DFT results

Crystal & Space group & System & Theory & Result & experiment \\
\hline
B2 O6 Si1 Sr1 & P2$_1$2$_1$2$_1$ & - & DFT-r2SCAN & magnetization M 0.00 μB/atom & - \\
cristobalite-type boron phosphate & - & - & G0W0@r2SCAN & calculated minimum direct gap minus fundamental gap from G0W0, excluding exciton binding 0.22 eV & - \\
Co1 Ir1 Ti4 & P3m1 & - & DFT-r2SCAN & E$_{form}$ -0.47 eV per atom & - \\
bcc iron & Im$\bar{3}$m & - & DFT-r2SCAN & calculated electronic band gap 0.00 eV & band gap 0 eV (a metal, no gap) \\
NiTeO4 & Pnc2 & - & PBE0 & calculated smallest direct gap 3.51 eV; D$_{calc}$ 6.44 g/cc & - \\
As2 Ge1 In3 Sb1 Sn1 & R3m & - & DFT-r2SCAN & bulk modulus B$_0$ 52 GPa & - \\
Au1 Cs4 Cu3 Se2 Te14 & P1 & - & DFT-r2SCAN & r2SCAN-calculated ε$_{inf}$ 11.08 & - \\
Mn1 O3 Tc1 & C2/c & - & r2SCAN+U & magnetization M 0.00 μB/atom & - \\
Se6 Si2 Sn1 Ti1 & R3 & - & r2SCANh & calculated electronic band gap 1.27 eV & - \\
Rh1 S4 Sc1 Sr1 & P2$_1$/m & treated as non-magnetic & DFT-r2SCAN & calculated electronic band gap 0.81 eV & - \\
C1 Ta1 Ti1 & P3m1 & - & DFT-r2SCAN & mean atomic volume 13.4 Å^3/atom & - \\
Sc10Ti13N27 & Cm & - & DFT-r2SCAN & modulus of rigidity (G) 146 GPa; Young's modulus E 350 GPa & - \\
As4 Ba3 Mo2 & P$\bar{1}$ & - & DFT-r2SCAN & E$_{form}$ -0.84 eV per atom & - \\
LuBi2Pa3O12 & C2/m & - & DFT-HSE06 & D$_{calc}$ 10.27 g/cc; energy above the lowest-energy combination of other phases 6 meV per atom & - \\
La1 O6 Re1 Ta1 & P$\bar{4}$n2 & - & DFT-HSE06 & calculated smallest direct gap 1.78 eV & - \\
Bi2 Co1 O5 & P1 & - & r2SCAN+U+rVV10 & mean atomic volume 13.0 Å^3/atom & - \\